adsorbed 1,5-COD layer on Ru(0001), 1.59 nm² cell, cod: 1,5-cyclooctadiene by optB88-vdW//rev-vdW-DF2 (remark: not checked against measurements; a forced packing, past saturation) => average adsorption energy per adsorbate at a coverage of 3.8 nm⁻² (negative if bound) -1.24 eV, average adsorption energy per adsorbate at a coverage of 4.4 nm⁻² (negative if bound) -0.36 eV
an adlayer of NH3 on Mo/Si-terminated tetragonal MoSi2(110), 1.25 nm² cell by r2SCAN+rVV10//rev-vdW-DF2 (remark: not checked against measurements; a forced packing, past saturation; the program warned about an electronic state) => average adsorption energy per adsorbate at a coverage of 6.4 nm⁻² (negative if bound) -0.75 eV, average adsorption energy per adsorbate at a coverage of 7.2 nm⁻² (negative if bound) -0.62 eV
an adlayer of AlCl on Al-terminated RuAl(100), 1.07 nm² cell by RPBE//rev-vdW-DF2 (remark: not checked against measurements; lies above a mixture of thinner and denser layers in rev-vdW-DF2) => average adsorption energy per adsorbate at a coverage of 1.9 nm⁻² (negative if bound) -1.56 eV
Al-terminated Al₃Ta(110) with an adlayer of N(CH₃)₃, A = 1.4 nm² by optB88-vdW//rev-vdW-DF2 (remark: not checked against measurements) => average adsorption energy per adsorbate at a coverage of 0.7 nm⁻² (negative if bound) -1.14 eV, average adsorption energy per adsorbate at a coverage of 1.4 nm⁻² (negative if bound) -1.10 eV, average adsorption energy per adsorbate at a coverage of 2.2 nm⁻² (negative if bound) -1.05 eV, average adsorption energy per adsorbate at a coverage of 2.9 nm⁻² (negative if bound) -0.90 eV
an adlayer of CH3 on Al-terminated Al3Ti(110), 1.4 nm² cell by rev-vdW-DF2 (remark: not checked against measurements) => average adsorption energy per adsorbate at a coverage of 0.7 nm⁻² (negative if bound) -1.94 eV, average adsorption energy per adsorbate at a coverage of 4.3 nm⁻² (negative if bound) -1.98 eV, average adsorption energy per adsorbate at a coverage of 5.7 nm⁻² (negative if bound) -1.94 eV
N(CH₃)₃(ads) on Rh(111), A = 1.01 nm² by r2SCAN+rVV10//rev-vdW-DF2 (remark: the slab's lower magnetic state isn't used) => average adsorption energy per adsorbate at a coverage of 1.0 nm⁻² (negative if bound) -1.60 eV, average adsorption energy per adsorbate at a coverage of 2.0 nm⁻² (negative if bound) -1.39 eV, average adsorption energy per adsorbate at a coverage of 3.0 nm⁻² (negative if bound) -1.20 eV
overlayer of NH₃ on the Mo/N-terminated (001) surface of β-Mo₂N, A = 1.08 nm² by RPBE//rev-vdW-DF2 (remark: not checked against measurements; at best metastable in rev-vdW-DF2) => average adsorption energy per adsorbate at a coverage of 9.3 nm⁻² (negative if bound) -0.12 eV
adlayer of dmbd on Ru/Si-terminated CsCl-type RuSi(110), 1.7 nm² cell, dmbd: 2,3-dimethylbutadiene by rev-vdW-DF2 (remark: not checked against measurements; a forced packing, past saturation) => average adsorption energy per adsorbate at a coverage of 2.9 nm⁻² (negative if bound) -0.70 eV, average adsorption energy per adsorbate at a coverage of 4.1 nm⁻² (negative if bound) -0.09 eV
NH₃* on Al-terminated γ-TiAl(110), A = 1.37 nm² by RPBE//rev-vdW-DF2 (remark: not checked against measurements) => average adsorption energy per adsorbate at a coverage of 0.7 nm⁻² (negative if bound) -0.58 eV, average adsorption energy per adsorbate at a coverage of 2.9 nm⁻² (negative if bound) -0.41 eV, average adsorption energy per adsorbate at a coverage of 4.4 nm⁻² (negative if bound) -0.27 eV, average adsorption energy per adsorbate at a coverage of 5.8 nm⁻² (negative if bound) -0.15 eV
adlayer of vtms on Cu(111), 1.41 nm² cell, vtms: vinyltrimethylsilane, SiC5H12 by optB88-vdW//rev-vdW-DF2 (remark: not checked against measurements; at best metastable in rev-vdW-DF2) => average adsorption energy per adsorbate at a coverage of 2.8 nm⁻² (negative if bound) -0.67 eV
CH₃(ads) on Ir(111), A = 1.03 nm² by RPBE//rev-vdW-DF2 => average adsorption energy per adsorbate at a coverage of 1.0 nm⁻² (negative if bound) -1.69 eV, average adsorption energy per adsorbate at a coverage of 3.9 nm⁻² (negative if bound) -1.68 eV, average adsorption energy per adsorbate at a coverage of 5.8 nm⁻² (negative if bound) -1.59 eV, average adsorption energy per adsorbate at a coverage of 7.8 nm⁻² (negative if bound) -1.48 eV, average adsorption energy per adsorbate at a coverage of 8.7 nm⁻² (negative if bound) -1.33 eV, average adsorption energy per adsorbate at a coverage of 9.7 nm⁻² (negative if bound) -1.19 eV
adsorbed AlF on the Al/Co-terminated (110) surface of CoAl, A = 0.91 nm² by r2SCAN+rVV10//rev-vdW-DF2 (remark: not checked against measurements; the slab's lower magnetic state isn't used) => average adsorption energy per adsorbate at a coverage of 13.2 nm⁻² (negative if bound) -3.00 eV